HISS gives Ti on the Al site in aluminum nitride (AlN) (net spin 0 μB at charge +1 and 1 μB at charge 0) (remark: from an extrapolated curve; such barriers missed their lab check, and real ones can be far lower) a classical electron capture barrier at charge +1 from the configuration coordinate diagram of 1.12 eV. HISS predicts that Se on the O site in beta-Ga2O3 (on the O site with 3 Ga neighbours at a mean 1.91 Å, net spin 1 μB at charge +3 and 0 μB at charge +2) (remark: one charge is never the lowest (negative U); such barriers missed their lab check, and real ones can be far lower) has a classical electron capture barrier at charge +3 from the configuration coordinate diagram of 1.36 eV and a Marcus barrier height for electron trapping at the defect with charge +3 of 1.70 eV. r²SCAN gives Sn on Si's site next to interstitial N in diamond cubic Si (space group Fd-3m) (net spin 1 μB at charge 0 and 0 μB at charge -1, in a metastable form at charge 0) (remark: such barriers missed their lab check, and real ones can be far lower) a classical electron capture barrier at charge 0 from the configuration coordinate diagram of 0.04 eV, a Marcus barrier height for electron trapping at the defect with charge 0 of 0.04 eV and a Marcus activation energy for hole capture by the defect in charge state -1 of 0.57 eV. DD-r2SCAN predicts that Mo on Al's site in α-Al2O3 (space group R-3c) (net spin 0 μB at charge -3 and 1 μB at charge -4, in a metastable form at charge -3) (remark: a lower electronic state was found; an unsure charge correction; such barriers missed their lab check, and real ones can be far lower) has a classical electron capture barrier at charge -3 from the configuration coordinate diagram of 0.56 eV and a Marcus barrier height for electron trapping at the defect with charge -3 of 0.56 eV. DD-r2SCAN predicts that a complex of interstitial H and F on the O site in ordered Hf0.5Zr0.5O2 (space group Pc, No. 7) (on the O site with 1 Hf + 2 Zr neighbours at a mean 2.11 Å, net spin 0 μB at charge +2 and 1 μB at charge +1) (remark: one charge is never the lowest (negative U); the pair isn't bound at some charges; from an extrapolated curve; such barriers missed their lab check, and real ones can be far lower) has a classical electron capture barrier at charge +2 from the configuration coordinate diagram of 0.00 eV and a Marcus barrier height for electron trapping at the defect with charge +2 of 0.01 eV. HISS gives a N-on-B antisite in c-BN (net spin 0 μB at charge +2 and 1 μB at charge +1) (remark: the carrier changes its orbital on the way; such barriers missed their lab check, and real ones can be far lower) a classical thermal barrier for hole capture from the 1D configuration-coordinate model, starting charge state +1 of 0.00 eV. DD-r2SCAN predicts that Mg on the Ge site in quartz-type GeO2 (net spin 1 μB at charge +1 and 0 μB at charge 0) (remark: it has rearranged away from the named sites; the same atoms are lower as another defect; from an extrapolated curve; such barriers missed their lab check, and real ones can be far lower) has a classical thermal barrier for hole capture from the 1D configuration-coordinate model, starting charge state 0 of 0.45 eV. DD-r2SCAN gives a complex of the N vacancy and C on the Si site in β-Si3N4 (on the N site with 3 Si neighbours at a mean 1.74 Å, net spin 0 μB at charge -1 and 1 μB at charge -2, in a metastable form at charge -1) (remark: such barriers missed their lab check, and real ones can be far lower) a classical electron capture barrier at charge -1 from the configuration coordinate diagram of 0.94 eV and a Marcus barrier height for electron trapping at the defect with charge -1 of 0.82 eV. HISS gives the Sn vacancy in rutile SnO2 (space group P42/mnm, No. 136) (net spin 1 μB at charge -3 and 0 μB at charge -4) (remark: an unsure charge correction; from an extrapolated curve; such barriers missed their lab check, and real ones can be far lower) a classical thermal barrier for hole capture from the 1D configuration-coordinate model, starting charge state -4 of 0.66 eV. HSE06 gives a complex of interstitial N and In on the Ga site in gallium nitride (GaN) (net spin 2 μB at charge +1 and 1 μB at charge 0, in a metastable form at charge 0) (remark: the pair isn't bound at some charges; such barriers missed their lab check, and real ones can be far lower) a classical electron capture barrier at charge +1 from the configuration coordinate diagram of 0.14 eV, a Marcus barrier height for electron trapping at the defect with charge +1 of 0.01 eV, a classical thermal barrier for hole capture from the 1D configuration-coordinate model, starting charge state 0 of 0.30 eV and a Marcus activation energy for hole capture by the defect in charge state 0 of 0.27 eV. r²SCAN predicts that a complex of the O vacancy and W on the Hf site in monoclinic HfO2 (on the O site with 3 Hf neighbours at a mean 2.08 Å, net spin 2 μB at charge +2 and 1 μB at charge +1, in a metastable form at charge +2 and +1) (remark: the host also self-traps holes; such barriers missed their lab check, and real ones can be far lower) has a classical thermal barrier for hole capture from the 1D configuration-coordinate model, starting charge state +1 of 0.75 eV and a Marcus activation energy for hole capture by the defect in charge state +1 of 0.80 eV. HSE06 predicts that a complex of the C vacancy and O on the C site in 4H-SiC (on the hexagonal site of C and the quasi-cubic site of C, net spin 1 μB at charge +3 and 0 μB at charge +2) (remark: one charge is never the lowest (negative U); the pair isn't bound at some charges; from an extrapolated curve; such barriers missed their lab check, and real ones can be far lower) has a classical electron capture barrier at charge +3 from the configuration coordinate diagram of 2.46 eV. r²SCAN predicts that a complex of N on the O site and Mg on the Zn site in indium gallium zinc oxide (InGaZnO4) (space group P2/m, No. 10) (with its cations ordered, on the O site with 2 Ga + 2 Zn neighbours at a mean 2.03 Å, net spin 1 μB at charge 0 and 0 μB at charge -1) (remark: the pair isn't bound at some charges; such barriers missed their lab check, and real ones can be far lower) has a classical electron capture barrier at charge 0 from the configuration coordinate diagram of 0.06 eV, a Marcus barrier height for electron trapping at the defect with charge 0 of 0.04 eV and a Marcus activation energy for hole capture by the defect in charge state -1 of 0.01 eV. r²SCAN predicts that Bi on Y's site in cubic Y2O3 (space group Ia-3) (on the Y site with 6 O neighbours at a mean 2.28 Å, net spin 0 μB at charge +2 and 1 μB at charge +1) (remark: one charge is never the lowest (negative U); the host also self-traps holes; such barriers missed their lab check, and real ones can be far lower) has a classical thermal barrier for hole capture from the 1D configuration-coordinate model, starting charge state +1 of 0.00 eV and a Marcus activation energy for hole capture by the defect in charge state +1 of 0.00 eV. HISS predicts that a complex of the Zn vacancy and N on the O site in zinc oxide (ZnO) (net spin 1 μB at charge +2 and 2 μB at charge +1) (remark: one charge is never the lowest (negative U); the same atoms are lower as another defect; it has rearranged away from the named sites; the carrier changes its orbital on the way; one vibration describes it poorly; from an extrapolated curve; such barriers missed their lab check, and real ones can be far lower) has a classical electron capture barrier at charge +2 from the configuration coordinate diagram of 1.61 eV, a Marcus barrier height for electron trapping at the defect with charge +2 of 0.23 eV, a classical thermal barrier for hole capture from the 1D configuration-coordinate model, starting charge state +1 of 0.04 eV and a Marcus activation energy for hole capture by the defect in charge state +1 of 0.13 eV. DD-r2SCAN gives Pb on the Zn site in zinc selenide (ZnSe) (net spin 0 μB at charge +2 and 1 μB at charge +1) (remark: such barriers missed their lab check, and real ones can be far lower) a classical electron capture barrier at charge +2 from the configuration coordinate diagram of 1.78 eV, a Marcus barrier height for electron trapping at the defect with charge +2 of 2.24 eV, a classical thermal barrier for hole capture from the 1D configuration-coordinate model, starting charge state +1 of 0.02 eV and a Marcus activation energy for hole capture by the defect in charge state +1 of 0.01 eV. r²SCAN gives a substitutional Se dopant in cubic diamond (C) (net spin 1 μB at charge -1 and 0 μB at charge -2, in a metastable form at charge -1) (remark: such barriers missed their lab check, and real ones can be far lower) a classical electron capture barrier at charge -1 from the configuration coordinate diagram of 0.19 eV and a Marcus barrier height for electron trapping at the defect with charge -1 of 0.14 eV. HISS gives Cr on the La site in hexagonal La2O3 (space group P-3m1, No. 164) (net spin 2 μB at charge +1 and 3 μB at charge 0) (remark: the host also self-traps holes; such barriers missed their lab check, and real ones can be far lower) a classical thermal barrier for hole capture from the 1D configuration-coordinate model, starting charge state 0 of 0.26 eV and a Marcus activation energy for hole capture by the defect in charge state 0 of 0.21 eV. HSE06 predicts that Co on the Ti site in anatase TiO2 (net spin 1 μB at charge 0 and 2 μB at charge -1, in a metastable form at charge -1) (remark: the same atoms are lower as another defect; a lower electronic state was found; the host also self-traps holes; such barriers missed their lab check, and real ones can be far lower) has a classical thermal barrier for hole capture from the 1D configuration-coordinate model, starting charge state -1 of 0.05 eV and a Marcus activation energy for hole capture by the defect in charge state -1 of 0.04 eV. DD-r2SCAN gives Mg on the Zr site in baddeleyite (ZrO2) (net spin 0 μB at charge 0 and 1 μB at charge -1) (remark: one charge is never the lowest (negative U); one vibration describes it poorly; the carrier changes its orbital on the way; the host also self-traps holes; such barriers missed their lab check, and real ones can be far lower) a classical thermal barrier for hole capture from the 1D configuration-coordinate model, starting charge state -1 of 0.55 eV. r²SCAN predicts that a complex of the Ga vacancy and Be on the Ga site in gallium arsenide (GaAs) (net spin 0 μB at charge 0 and 1 μB at charge -1, in a metastable form at charge -1) (remark: the same atoms are lower as another defect; the spin is unsure; may be a broken-symmetry spin state; from an extrapolated curve; such barriers missed their lab check, and real ones can be far lower) has a classical electron capture barrier at charge 0 from the configuration coordinate diagram of 2.05 eV, a Marcus barrier height for electron trapping at the defect with charge 0 of 0.71 eV, a classical thermal barrier for hole capture from the 1D configuration-coordinate model, starting charge state -1 of 0.01 eV and a Marcus activation energy for hole capture by the defect in charge state -1 of 0.01 eV. r²SCAN gives Ru on the Ti site in tetragonal SrTiO3 (net spin 2 μB at charge 0 and 1 μB at charge -1) (remark: depends on the cell's size; may include a distortion of the host itself; such barriers missed their lab check, and real ones can be far lower) a classical electron capture barrier at charge 0 from the configuration coordinate diagram of 0.00 eV, a Marcus barrier height for electron trapping at the defect with charge 0 of 0.00 eV and a Marcus activation energy for hole capture by the defect in charge state -1 of 0.47 eV.